Simulation summary

VMoC (space group P3m1), neutral Mo vacancy, 27-atom cell; GGA-PBEsol; average DOS within approximately ±0.4 eV of the Fermi level: 0.551 states/eV per atom
Mg2LaZn4 (space group I4/mmm), (100) surface, 6.9 Å film; r2SCAN+SOC; surface energy per unit area: 1.13 J m⁻²
tetragonal CsKTaBr$_4$I$_2$ (space group I-4m2); MS2; average DOS within approximately ±0.4 eV of the Fermi level: 0.768 states/eV per atom
Mg-Sc-Sn compound Mg$_2$ScSn$_3$, (100) surface slab, t$_{film}$ ≈ 9 Å, surface ∥ parent {110}_tet, In replacing the outermost Mg; HISS; vacuum work function: 4.09 eV
orthorhombic Ru-Ga-Al compound Ru$_3$Ga$_2$Al (space group Cmmm); r2SCAN+SOC; average DOS within approximately ±0.2 eV of the Fermi level: 0.810 states/eV per atom
Fr3K2AgP2 (space group R-3m); GGA-PBEsol; K$_0$: 19 GPa
orthorhombic BaNb$_2$O$_6$ (barium niobium oxide) (space group Pbam); GGA-PBEsol (remark: doubtful); hole effective mass m$_h$* harmonically averaged over directions: 1.800 m0
tetragonal AuCu$_2$GaS$_4$ (gold copper gallium sulfide) (space group I-42m); r²SCAN; unit-cell edge length a: 5.406 Å; cell parameter along the c axis: 10.47 Å
tetragonal Y-Pt-Au-Al compound Y$_2$Pt$_3$AuAl$_4$ (space group P-4m2), $\mathrm{Pd_{Pt}}$ center (4-fold site), site fraction 1/12; v2-sregTM; average DOS within approximately ±0.4 eV of the Fermi level: 0.590 states/eV per atom
hexagonal Sc-Hf-Zn compound Sc$_2$HfZn$_6$ (space group P6/mmm); r2SCAN+SOC; average DOS within approximately ±0.4 eV of the Fermi level: 0.611 states/eV per atom
cubic WO$_3$; HSE; calculated widest gap in the density of states around E$_F$: 1.634 eV; calculated HOMO-LUMO gap: 1.634 eV [experiment: WO3 (P21/c): band gap 2.6 eV]
orthorhombic SrCa$_2$Te$_3$ (strontium calcium telluride) (space group Immm); r²SCAN; calculated lowest direct bandgap: 2.685 eV
Ti2Ir2Co2ZnIn (space group P-4m2), Cd substituting for Zn, 1 in 4; r²SCAN; average DOS within approximately ±0.4 eV of the Fermi level: 0.417 states/eV per atom; degree of spin polarisation around E$_F$: 27.68 %; total spin magnetic moment of the cell: 5.277 μB; maximum site-projected spin moment: 1.306 μB
tetragonal Li$_2$BaSiTe$_4$ (space group I-42m), (100) surface, slab thickness = 11.2 Å; HSEsol; valence band maximum below the vacuum level: 5.98 eV
double perovskite CaHe$_2$ZrF$_6$, (110) surface, slab thickness = 6.0 Å; HSE; E$_{vac}$ − E$_{CBM}$: 1.79 eV
hexagonal Ba-Pt-Au compound BaPt$_2$Au$_3$ (space group P6/mmm); r2SCAN+SOC; average volume per atom: 20.9 Å3/atom